Calculated properties

When hcp nickel (space group P63/mmc) is calculated with MGGAC, the density of electronic states g(E) within roughly 0.2 eV on either side of the Fermi level is 1.016 states/eV per atom, the average Fermi velocity is 3.697 10⁵ m/s, the spin polarization around the Fermi energy is -72.35 % and the largest single-site spin moment (m_max) is 0.713 μB. Experimentally, Ni (fcc, Fm-3m) has an ordered moment of 0.6 μB (for Ni, 0 K, neutron diffraction).